Task: estimate the r2SCAN+rVV10 with HSE06 band edges result for tetragonal SnO₂(110) with a P-AuBr(001) overlayer.
Answer: valence band offset (AuBr relative to SnO₂) 2.85 eV and conduction band offset (AuBr relative to SnO₂) 2.50 eV

Q: What does r2SCAN+rVV10 with HSE06 band edges give for Ibam SiS2(010) on P-3m1 MgAl2C2(0001)?
A: The valence band offset (SiS₂ relative to MgAl₂C₂) is -2.90 eV and the conduction band offset (SiS₂ relative to MgAl₂C₂) is -1.55 eV.